First-principles data

Crystal & Space group & Case & Theory & Volume [Å³/atom] \\
\hline
tetragonal Ca₃BiTaO₇ & I4mm & at 1 GPa & PBE+D3(BJ) & 15.8 \\